First-principles data

Compound; Space group; Case; Theory; Result
Nb4CN3; Cmmm; +4.5% shear strain between [001] and [100]; MACE-MPA-0 (machine-learned potential); "strain energy 6.429 meV per atom; τ 5.275 GPa"
ordered In0.5Ga0.5P0.625As0.375; Cm; +1.6% uniaxial strain along [010], other dimensions held; SevenNet-l3i5 (machine-learned potential); "strain energy 2.120 meV per atom; tension-positive uniaxial stress 1.710 GPa"
TaTiSi4; F222; -4.5% biaxial strain in the (001) plane, other dimensions held; SevenNet-l3i5 (machine-learned potential); "strain energy 67.25 meV per atom; ⟨σ_∥⟩ (tension positive) -18.59 GPa"
Nb2TiCN2; Imm2; +1.5% uniaxial strain along [001]; PET-OMAD-S (machine-learned potential); "strain energy 2.507 meV per atom; tension-positive uniaxial stress 5.161 GPa"